Calculated properties

Task: estimate the PBEsol+DMFT at 600 K with a fixed double counting result for VCoSi (space group Pnma).
Answer: magnetic-ion character at the poorer band edge in DMFT, set to 0 if gapless or if a wide band determines the gap 0.00 %

Task: estimate the r2SCAN result for LiAlSe₂ (space group Pna2₁).
Answer: D_calc 3.42 g/cm3, energy relative to competing phases -101 meV per atom and E_coh 3.82 eV per atom

Task: estimate the r2SCAN result for Ti₅Nb₃ (space group Pmm2).
Answer: maximum atomic magnetic moment μ_max 0.92 μ_B, Js 0.00 T, spin polarization ratio at the Fermi energy (absolute value) 0.00 % and ferromagnetic stabilization energy relative to the lowest competing magnetic order -48 meV per magnetic atom

Task: estimate the TASK result for Si₂Se (space group Cmcm).
Answer: theoretical direct–fundamental bandgap difference (TASK) 0.00 eV

Task: estimate the r2SCAN result for Sr₃RuO₆ (space group P2₁/c).
Answer: t_max (frontier d bands) 0.081 eV, variation in orbital energy among the frontier d orbitals 0.05 eV, frontier d-band width W 0.83 eV and dimensionality of the strong-hopping network 3

Task: estimate the r2SCAN result for Mg2Si2As3P (space group C2).
Answer: B0 69 GPa

Task: estimate the r2SCAN result for Sc6Ni2In (space group Immm).
Answer: volume per atom 20 Å^3/atom

Q: What does the RPA on a reaction (on r2SCAN's orbitals, with some energies from r2SCAN) give for MgBeSi₂P₄ (space group I4̄) (reaction: uptake_O2) (remark: from its rivals)?
A: The energy released by reactive uptake of O₂ in the random-phase approximation is 9.26 eV per molecule.